Calculations on Al4GaN3As2 in P1 with vdW-DF-cx (remark: doubtful: it includes the strain energy of another functional's geometry) yield an energy of mixing ΔE_mix (reference states: Ga5N3As2 and Al5N3As2, both in space group C2) of 17.73 meV atom⁻¹.